Computed values

| Compound | Symmetry | System | Theory | Result |
|---|---|---|---|---|
| Zr3Nb6C8 | P-31m | - | DFT-r2SCAN | bulk modulus B_0 241 GPa |
| β-K2SO4 | - | - | DFT-r2SCAN | calculated band gap 6.29 eV |
| rhombohedral Ba6SnNb4O18 | R-3m, #166 | - | DFT-HSE06 | atomic volume 14.2 Å³/atom |
| stannite-type Cu2CdSnSe4 | - | face: (0 0 1) | DFT-r2SCAN | relative area of the {001} form in the equilibrium morphology 30 % |